DFT results

WMoSSe3, ultrathin sheet by r2SCAN meta-GGA (remark: doubtful: it includes the strain energy of another functional's geometry) => enthalpy of formation -0.73 eV/atom
Lu2TaPO8 [#8] by r2SCAN meta-GGA (remark: doubtful: it includes the strain energy of another functional's geometry) => enthalpy of formation -3.06 eV/atom
CdZn4SSe4 [#44] by PET-MAD-S 1.6 (machine-learned potential) => enthalpy of formation -0.87 eV/atom
Ba2AlTaO6 [Fm-3m], started as C2/m by DFT (PBEsol) => enthalpy of formation -3.12 eV/atom
PbO, sheet by MACE-MPA-0 (machine-learned potential) => enthalpy of formation -1.24 eV/atom
Ag3Co [Imm2] by DFT (PBEsol) => enthalpy of formation 0.33 eV/atom
Sc3Co6Ga5 [#59] by DFT (PBE) => enthalpy of formation -0.39 eV/atom
HfWO5 [#6] by WC (remark: doubtful: it includes the strain energy of another functional's geometry) => enthalpy of formation -2.71 eV/atom
Rb2KNi2F7 [#139] by PBE+U => enthalpy of formation -2.71 eV/atom
KLiAu2S2 [#38] by r2SCAN+D3(BJ)-ATM => enthalpy of formation -0.78 eV/atom
Pb2CGe [#6] by DFT (PBE) (remark: doubtful: it includes the strain energy of another functional's geometry) => enthalpy of formation 0.61 eV/atom
HfTi3Si8 [#21] by DFT-LDA (remark: doubtful: it includes the strain energy of another functional's geometry) => enthalpy of formation -0.64 eV/atom
ZnTiMoO6 [Cm] by DFT (PBEsol) (remark: doubtful: it includes the strain energy of another functional's geometry) => enthalpy of formation -2.18 eV/atom
Ge6SeTe5 [#8] by r2SCAN meta-GGA => enthalpy of formation -0.05 eV/atom
Sr2HfRuO6 [I4/m] by DFT (PBEsol) => enthalpy of formation -2.71 eV/atom
MnZnO2 [P1] by DFT (PBE) => enthalpy of formation -1.39 eV/atom
Sc6SSe4Te4, ultrathin sheet by r2SCAN meta-GGA => enthalpy of formation -1.68 eV/atom
SrCaNb2O6 [#123] by DFT (PBE) => enthalpy of formation -2.77 eV/atom
K2PdO2 [#71] by SCAN => enthalpy of formation -1.25 eV/atom
Nb3Co4B7 [#63] by DFT (PBE) => enthalpy of formation -0.59 eV/atom
Sr2HfSnO6 [#87] by revTPSS (remark: doubtful: it includes the strain energy of another functional's geometry) => enthalpy of formation -2.91 eV/atom
Ge2CdZnO4 [Pm] by DFT (PBE) => enthalpy of formation -1.08 eV/atom
CsBe3MnF9 [P-6c2] by PBE+U => enthalpy of formation -3.41 eV/atom
Sr2TiZrO6 [P4/mmm] by DFT (PBE) => enthalpy of formation -3.20 eV/atom
ZrHf3O8 [#21] by DFT-LDA (remark: doubtful: it includes the strain energy of another functional's geometry) => enthalpy of formation -3.81 eV/atom
WMoTe4 [#187] by DFT-LDA => enthalpy of formation -0.15 eV/atom
Cd3Y2Pb3 [P-6m2] by r2SCAN meta-GGA (remark: doubtful: it includes the strain energy of another functional's geometry) => enthalpy of formation -0.12 eV/atom
TiTaNb2Co8 [#160] by r2SCAN+rVV10 (remark: doubtful: it includes the strain energy of another functional's geometry) => enthalpy of formation -0.05 eV/atom
Sn2GeSiO8 [P2] by DFT (PBEsol) => enthalpy of formation -1.95 eV/atom
Pt4GeSi3 [Pm] by optB86b-vdW (remark: doubtful: it includes the strain energy of another functional's geometry) => enthalpy of formation -0.59 eV/atom
NiFeCo [#107] by MACE-MPA-0 (machine-learned potential) => enthalpy of formation -0.01 eV/atom
LaBiAl2O6 [#155] by r2SCAN meta-GGA => enthalpy of formation -2.99 eV/atom